Compound & Symmetry & Method & CIE 1976 lightness & CIE a* & b* & CIELAB chroma C* \\
\hline
Ru2NbSn & I4/mmm & DFT-r2SCAN & 80 & -1 & -4 & 4 \\
Pd2Pt6B & Fm-3m, no. 225 & DFT-r2SCAN & 86 & -1 & 7 & 7 \\
CaCu2AgAs2 & P-3m1, no. 164 & DFT-r2SCAN & 65 & -4 & -6 & 7 \\
YCo3Al2 & P6/mmm, no. 191 & DFT-r2SCAN & 78 & 0.00 & 5 & 5 \\
Sc3MgZn4 & I4/mmm, no. 139 & DFT-r2SCAN & 74 & 0.00 & -3 & 3 \\
Ba2Zn17 & R-3m, no. 166 & DFT-r2SCAN & 88 & 0.00 & -1 & 1 \\
CaPd2Zn9 & P6/mmm, no. 191 & DFT-r2SCAN & 85 & -1 & 7 & 7 \\
SrLa2Ru & R3m & DFT-r2SCAN & 77 & 0.00 & 0.00 & 0.00 \\